Calculated properties

Ni6VTiSc4 (space group #12), at 5 GPa by r²SCAN => electronic density of states near the Fermi level (within about 0.4 eV) 0.735 states/eV per atom
GaAl2Zr6C3 (space group #12), biaxial ε∥ = -3%, (001) plane by HSE06 => electronic density of states near the Fermi level (within about 0.4 eV) 0.299 states/eV per atom, strain energy 32.18 meV atom⁻¹, average in-plane stress (σxx + σyy)/2 (tensile > 0) -10.42 GPa
FeCoPd2P2 (space group P-4m2) by HSE06 => electronic density of states near the Fermi level (within about 0.4 eV) 0.327 states/eV per atom
ordered BaSr0.5Ca3.5Zn (space group #107) by HSE06 => electronic density of states near the Fermi level (within about 0.4 eV) 0.905 states/eV per atom
ScAuAg (space group P4/mmm) by r2SCAN+SOC => electronic density of states near the Fermi level (within about 0.4 eV) 0.344 states/eV per atom
AuCuBa2 (space group #194) by r2SCAN+SOC => electronic density of states near the Fermi level (within about 0.4 eV) 0.753 states/eV per atom, enthalpy of mixing ΔH_mix from the P63/mmc end members BaCu and BaAu -50.27 meV atom⁻¹
Ba2Br5 (space group #72), biaxial ε∥ = -0.75%, (001) plane by vdW-DF-cx => electronic density of states near the Fermi level (within about 0.4 eV) 0.229 states/eV per atom
Ti4Ta4SiGe3 (space group Amm2) by rMS-RPBEl => electronic density of states near the Fermi level (within about 0.4 eV) 0.581 states/eV per atom
LuScIn4S8 (space group C2/m), -2% biaxial strain in the (010) plane by HSE06 => electronic density of states near the Fermi level (within about 0.4 eV) 0.338 states/eV per atom, strain energy 4.334 meV atom⁻¹, average in-plane stress (σxx + σyy)/2 (tensile > 0) -1.425 GPa
GaZnPdSr (space group #8) by HSE06 => electronic density of states near the Fermi level (within about 0.4 eV) 0.367 states/eV per atom
Bi2PtCa (space group #187) by r²SCAN => electronic density of states near the Fermi level (within about 0.4 eV) 0.475 states/eV per atom, frequency of the highest optical mode at Γ in the computed cell 141.9 cm^-1
Y4Ga3Si (space group Cm) by LDA => electronic density of states near the Fermi level (within about 0.4 eV) 0.727 states/eV per atom, enthalpy of mixing ΔH_mix from the Cmcm end members YGa and YSi -11.39 meV atom⁻¹